Computed values

Crystal; Space group; Case; Method; Remark; Result
SiC; F-43m; interstitial Na at the Si core of the Lomer edge dislocation, Burgers vector 1/2⟨110⟩, line along ⟨110⟩, glide plane (001), core structure: 5/7 ring, one defect per 12.3 Å of line; dielectric-dependent r²SCAN hybrid on r²SCAN geometries; "the same calculation in r2SCAN missed its lab check in Si; the crystal between the cell's cores is strongly sheared"; binding energy to the dislocation in charge state +1 (positive = attractive) 5.09 eV
Si; Fd-3m; interstitial Al at the 90° Shockley partial, Burgers vector 1/6⟨112⟩, line along ⟨110⟩, glide plane (111), core structure: glide set, with the single-period reconstruction, one defect per 15.4 Å of line; HSE06 on r²SCAN geometries; "the same calculation in r2SCAN missed its lab check; the clean core has a lower form, which was corrected for"; binding energy to the dislocation in charge state +1 (positive = attractive) 1.01 eV
GaAs; F-43m; Cr_Ga at the perfect screw dislocation, Burgers vector 1/2⟨110⟩, line along ⟨110⟩, core structure: glide set, reconstructed with a double period, one defect per 16.0 Å of line; HSE06 on r²SCAN geometries; the same calculation in r2SCAN missed its lab check in Si; "dislocation binding energy for a Fermi level 0.17 eV above the valence band maximum, positive if attractive 0.92 eV; dislocation binding energy for a Fermi level 1.16 eV above the valence band maximum, positive if attractive 1.15 eV"